compound; case; theory; max. harmonic vib. freq. [cm⁻¹]
[Ca(C2H5O7P2)(H2O)6]⁻ in aqueous solution; "distorted capped trigonal prismatic, singlet, ligand bound by 1 phosphoryl O, protonated at alcohol O and phosphoryl O; ligand, in any protonation state: 1-hydroxyethane-1,1-diphosphonate"; B3LYP-D4/C-PCM with no outer waters; 3854
aqueous species SrBr(H2O)6⁺; pent. bipyramidal, mult. = 1; B3LYP-D4/C-PCM with no outer waters; 3852
aqueous [AsO(C2H3O2)2(OH)2]⁻; "trigonal bipyramidal, singlet, ligand bound by 2 carboxyl O; ligand, in any protonation state: acetate"; B3LYP-D4/C-PCM with no outer waters; 3172
aqueous species Bi(C2H3O2)(OH)(H2O)4⁺; "pentagonal pyramidal, singlet, ligand bound by 1 carboxyl O; ligand, in any protonation state: acetate"; B3LYP-D4/C-PCM with no outer waters; 3826
aqueous [VOF3(OH)]²⁻; distorted trigonal bipyramidal, doublet; B3LYP-D4/C-PCM with no outer waters; 3788
aqueous [Cr(C2H5O7P2)(OH)(H2O)3]⁻; "octahedral, quartet, ligand bound by 2 phosphoryl O, protonated at alcohol O and phosphoryl O; ligand, in any protonation state: 1-hydroxyethane-1,1-diphosphonate"; B3LYP-D4/C-PCM with no outer waters; 3812
[Fe(C2H8N2)3]³⁺(aq); "octahedral, doublet, ligand bound by 6 amine N; ligand, in any protonation state: ethylenediamine"; B3LYP-D4/C-PCM with no outer waters; 3523
aqueous [Ta(C6H6NO6)(OH)2(H2O)] complex; "pentagonal bipyramidal, singlet, ligand bound by 1 amine N and 3 carboxyl O; ligand, in any protonation state: nitrilotriacetate"; B3LYP-D4/C-PCM with no outer waters; 3819